DFT results

C13H16O3 [P21] was studied in r²SCAN+rVV10 shifted to the HSE06 gap, where its refractive index extrapolated to infinite wavelength equals 1.64, its ε_∞ equals 2.68, its optical constant n at 589 nm equals 1.66, its birefringence in the long-wavelength limit equals 0.036, its 589 nm birefringence equals 0.040 and its ν_d equals 50.
Within r²SCAN, orthorhombic Ca3AuN [Pnma] is found to have a wavelength at the reflectance minimum of 580 nm and a R_min at the reflectivity dip of 12 %.